First-principles data

| Crystal | Space group | System | Method | Mean outward relaxation of the nearest neighbours around the defect [angstrom] | Maximum atomic displacement in the host lattice [angstrom] |
|---|---|---|---|---|---|
| Al₂CuCoIr₂Ti₂ | P-4m2, #115 | neutral point defect Cu_Al, supercell size: 32 atoms | r²SCAN | 0.022 | 0.054 |
| Y4Rh3Pd | P4/mmm | neutral Rh vacancy (site 2 of 3), 32-atom cell | r²SCAN | 0.015 | 0.016 |
| Pt₄S₄Se₃Te | Pm, #6 | neutral point defect Va_S (site 3 of 4), supercell size: 24 atoms | r2SCAN+D3(BJ) | 0.092 | 0.194 |
| NbLaBa₂O₆ | P2₁/c, #14 | neutral point defect Nb_La, supercell size: 40 atoms | r²SCAN | -0.273 | 0.472 |
| Cd₃Mg₃S₄Te₂ | Pm, #6 | neutral point defect Cd_Mg (site 1 of 3), supercell size: 48 atoms | HSE | 0.076 | 0.091 |
| HfNbMo2N4 | P3m1 | neutral Nb vacancy, 32-atom cell | r²SCAN | 0.061 | 0.101 |
| AlIn₅P₅Sb | P3m1, #156 | neutral point defect Va_Al, supercell size: 48 atoms | r²SCAN | 0.083 | 0.321 |
| Zn2TiO4 | Fd-3m | neutral Zn vacancy, 28-atom cell | r²SCAN | 0.139 | 0.180 |